DFT results

Q: What does GGA-PBEsol give for Sc_In in zinc-blende indium monoarsenide [F4̄3m, #216] (charge-neutral)?
A: The separation between the scandium atom and each of its 4 nearest arsenic atoms is 2.62 Å.

Task: estimate the transition-state theory on optB88-vdW//r²SCAN+rVV10 result for MoO2Cl2 adsorbed on a full inhibitor layer of dichlorodimethylsilane (bound by SiMe2Cl2 + H* → SiC2H6Cl* + HCl; 2.8 per nm²), less one molecule per cell, on amorphous SiO2 with 4.1 OH per nm² (1.45 nm² cell) (remark: not checked against measurements; one patch of a glass that a learned potential made; the slab has a lower form; with estimated vibrations).
Answer: kB T² d ln k_des/dT for molecular desorption at 400 °C 0.75 eV, 250 °C rate constant for desorption as the intact molecule, as log10(k/s⁻¹) 10.3, 400 °C rate constant for desorption as the intact molecule, as log10(k/s⁻¹) 12.0 and 550 °C rate constant for desorption as the intact molecule, as log10(k/s⁻¹) 13.0

Q: What does B2GP-PLYP-D3(BJ)//ωB97X-D3(BJ) give for gaseous PtBr (name: platinum monobromide) (remark: not checked against measurements; includes a large, rough spin-orbit shift)?
A: The VIE is 9.33 eV, the vertical electron affinity is 2.36 eV, the AEA is 2.37 eV and the VDE (anion) is 2.36 eV.

Q: What does r²SCAN+rVV10 give for a surface Ga atom (bonded to 3 O, and to Cl of the adsorbate; 1.1 Å below the adsorbate-free surface's top heavy atom) beside reacted SiCl4 (split into Cl3Si (on O and Zn) and Cl (on Ga)) on bare non-crystalline InGaZnO₄ (adsorbed at an areal density of 0.86/nm²) (remark: one small patch, and a learned potential made the glass; other products may be lower)?
A: The minimum bond distance r_min(Ga–O) is 1.81 Å, the longest Ga–O bond is 1.89 Å and the substrate–adsorbate bond distance d(Ga–Cl) is 2.13 Å.

Q: What does r²SCAN+rVV10 on rescaled r²SCAN geometries give for C at a vacancy trap site in iridium [Fm3̄m, #225] (C neighboring 5 Ir, incl. vacancy formation, μ_C from CH₄ with H₂ as product) (remark: not checked against measurements)?
A: The solution energy E_sol excluding zero-point energy is 4.68 eV and the dissolution energy with r2SCAN zero-point correction is 4.12 eV.

Task: estimate the LAK on r²SCAN geometries result for an O atom (bonded to 2 In and 1 Ga; 3.16 Å from the defect) at an O vacancy (charge 0; the missing O was bonded to 1 In, 1 Ga and 2 Zn; nearest metals In at 1.5 Å, Ga at 1.8 Å, Zn at 1.8 Å, Zn at 2.8 Å and Ga at 3.7 Å) in amorphous In-Ga-Zn-O (In:Ga:Zn = 2:1:1) (remark: such values missed their lab check; a learned potential made the glass).
Answer: NQCC C_Q for ¹⁷O 4.09 MHz

Q: What does LAK + Boltzmann transport with a constant mean free path give for Cu5As2 [Ibam] (r2SCAN structure, axes c < a < b) (remark: the same calculation in r2SCAN missed its lab check)?
A: The nH(295 K) from the magnitude of the mean Hall coefficient is 4.90 ×10²² cm⁻³ and the Hall mobility per nm of mean free path at 295 K is 0.876 cm²/Vs.

Task: estimate the r²SCAN result for O-vacancy defect near the interface of an amorphous SiO₂ film on amorphous InGaZnO₄ (interface 1, depth 0.8 Å into a-InGaZnO₄, CN(Ga) = 1, CN(In) = 1, CN(Si) = 1) (remark: one site in one model; shallow levels aren't counted; a lower structure may be missing).
Answer: Fermi-level-independent charge state in the band gap of amorphous InGaZnO₄ 2 e

Task: estimate the r²SCAN+rVV10 result for Mg/Zr co-substituted wurtzite-type AlN with cation fractions x_Mg = 12.5% and x_Zr = 12.5% and the dopants fully segregated to every second cation plane normal to [0001] (unstrained Al₃₆Mg₆Zr₆N₄₈ supercell).
Answer: mean Born effective charge of Al, ⊥ c 2.59 e, average Born effective charge of Al along the c axis 2.70 e, mean Born effective charge of Mg, ⊥ c 1.87 e, average Born effective charge of Mg along the c axis 1.94 e, mean Born effective charge of Zr, ⊥ c 3.90 e and average Born effective charge of Zr along the c axis 4.14 e

Task: estimate the HSE06 on r²SCAN geometries result for an In atom (neighbours O at 2.03, 2.24, 2.25 and 2.28 Å; H at 1.74 Å; nearest metal Zn at 2.99 Å; 1.74 Å from the defect) at interstitial H (charge -1; as H on metal; nearest metals In at 1.7 Å, Zn at 2.4 Å, Zn at 2.4 Å, Zn at 2.5 Å and In at 2.8 Å) in amorphous In-Ga-Zn-O (In:Ga:Zn = 3:1:2) (remark: such values missed their lab check, which had only other elements; a learned potential made the glass; usually not the lowest form at this charge).
Answer: C_Q (e²qQ/h) of ¹¹⁵In -439 MHz and asymmetry parameter η of the electric field gradient tensor 0.35

Q: What does r²SCAN+rVV10 give for ZnMe2 adsorbed on bare Ge(100), with buckled dimers (p(2×2)) (associative (non-dissociative) adsorption at 0.78 nm⁻²) (remark: at best metastable, as a reacted form is lower in r2SCAN+rVV10)?
A: The min. nonbonded d(Zn···Ge), Zn in adsorbate, Ge in surface is 3.38 Å and the largest change in Zn-C bond length on adsorption is 0.013 Å.

Task: estimate the binary-encounter-Bethe (BEB) theory on Hartree-Fock orbitals with an ωB97M-V threshold result for gaseous HfF3(NMe2) (name: (dimethylamido)trifluorohafnium) (remark: not checked against measurements; Hartree-Fock's electronic state may differ from DFT's).
Answer: total electron-impact ionization cross section Q_ion(10 eV) 0.130 Å², total electron-impact ionization cross section Q_ion(12 eV) 0.425 Å², total electron-impact ionization cross section Q_ion(15 eV) 0.935 Å², total electron-impact ionization cross section Q_ion(20 eV) 2.89 Å², total electron-impact ionization cross section Q_ion(30 eV) 7.04 Å² and total electron-impact ionization cross section Q_ion(50 eV) 11.1 Å²

Task: estimate the PBEsol ΔSCF on r²SCAN geometries result for interstitial H in zinc-blende AlAs [F-43m] (charge +1, atom: Al with 1 H at 1.84 Å and 3 As at 2.40 Å, 1.8 Å from the defect) (remark: such values missed their lab check, which had only other elements).
Answer: Al 2p binding energy shift with respect to the pristine bulk 0.74 eV

Task: estimate the ωB97M-V/SMD//B3LYP-D4 with no outer waters result for [PbCl(OH)(H₂O)₂](aq) (seesaw, S = 0).
Answer: Wiberg bond index (WBI) between Pb and Cl 0.56, bond order between lead and coordinated OH⁻ from Wiberg analysis 0.57 and Wiberg bond index between lead and the aqua ligand 0.18

Task: estimate the PBE0-D3(BJ)//ωB97X-D3(BJ) result for gaseous TaCl(NMe2) (name: chloro(dimethylamido)tantalum) (remark: not checked against measurements; a ground state's spin is unsure).
Answer: VIE 6.66 eV, IE_ad 6.49 eV, vertical electron affinity 0.57 eV, AEA 0.63 eV and VDE (anion) 0.90 eV

Q: What does transition-state theory on PBE0-D3(BJ) give for the gas-phase reaction GeH3(vinyl) → GeH2 + C2H4 (remark: not checked against measurements)?
A: The log10 of the high-pressure-limit rate constant in s⁻¹ at 200 °C is -11.4, the log10 of the high-pressure-limit rate constant in s⁻¹ at 300 °C is -7.0 and the log10 of the high-pressure-limit rate constant in s⁻¹ at 400 °C is -3.9.